DFT results

With HSE06@PBE, we obtain for Pb4Zn2SeTe5 in Pm, no. 6 (-2.4% equibiaxial strain in (010), other strain components zero) a computed band gap of 0.9 eV. With PET-MAD-S 1.6 (machine-learned potential), we obtain for calcium magnesium hydride (CaMgH4) in P4/mmm, no. 123 a lowest optical phonon at the zone centre (negative if imaginary) of 163.9 cm⁻¹.